Compound; Symmetry; Method; E_form [eV/atom]; experiment
Ba2Ru2ZnSb4; P-4m2; DFT (r2SCAN); -0.56; -
Fe4CoNiPd2Al8; P4/mmm; r2SCAN+rVV10; -0.47; -
MoSbS4; P3; r2SCAN+rVV10; -0.57; -
Hf2Ag3B3; Amm2; DFT (r2SCAN); -0.60; -
FeVO2(OH)2; P21/m; r2SCAN+U; -1.75; -
La2Rh3C2; P21/c; DFT (r2SCAN); -0.51; -
Y4B; R-3m; DFT (r2SCAN); 0.00; -
Li8RhS6; R-3; DFT (r2SCAN); -1.18; -
SrAcFeTaO6; Pc; r2SCAN+U; -3.16; -
Hf6V2Ge; P1; DFT (r2SCAN); -0.18; -
Ni2CoMoO6; Cmmm; r2SCAN+U; -1.25; -
NiAs2S4; P-1; r2SCAN+rVV10; -0.23; -
YMgFe2; P4/nmm; DFT (r2SCAN); 0.03; -
NiB8; Pm; DFT (r2SCAN); 0.06; -
Lu2HgSiO6; P-1; r2SCAN+rVV10; -3.01; -
MgTe; P4/nmm; r2SCAN+rVV10; -0.93; MgTe (wurtzite, P63mc): formation enthalpy -209.2 kJ/mol, or -1.084 eV/atom (298 K)